## α-cristobalite SiO$_{2}$(101) terminated by 4.9 non-geminal single silanol groups per nm², reaction O-TaCl4* + AlHMe2 → O-TaHCl3* + AlMe2Cl (ligand swap with a co-reactant; following O-H* + TaCl5 → O-TaCl4* + HCl; the grafted Ta is bonded to one O and one OH of the surface), 1.63 nm² cell
ωB97M-V//r2SCAN+rVV10 results
remark: not checked against measurements; that state lies past the path's highest saddle
adsorption energy before reaction (negative if bound): -1.42 eV